| compound | symmetry | case | theory | volume [Å³/atom] |
|---|---|---|---|---|
| Co3NiSi8 | #12 | -0.5% biaxial strain in the (001) plane | DFT (PBEsol) | 12.5 |